First-principles data

formula; method; remark; hole Schottky barrier [eV]
Ir3Rh deposited on SiO2; r2SCAN with HSE06 band edges; "a learned potential made the glass; doubtful"; 4.41
Mo3W deposited on SiO2; r2SCAN with HSE06 band edges; "a learned potential made the glass; doubtful"; 5.28
La3Au deposited on SiO2; r2SCAN with HSE06 band edges; "a learned potential made the glass; doubtful"; 6.08
I4/mcm Mo2B (101) contact on I4/mmm Bi2O2Te (112); r2SCAN+rVV10 with HSE06 band edges; this method failed a lab check: a barrier's change between two metals on one substrate; 0.510
Ta3Ba deposited on ZrO2; r2SCAN with HSE06 band edges; "a learned potential made the glass; doubtful"; 4.32
HfPb deposited on SiO2; r2SCAN with HSE06 band edges; "a learned potential made the glass; doubtful"; 5.05
Os deposited on HfO2; r2SCAN with HSE06 band edges; "a learned potential made the glass; doubtful"; 3.47
PtSr deposited on Al2O3; r2SCAN with HSE06 band edges; "a learned potential made the glass; doubtful"; 5.01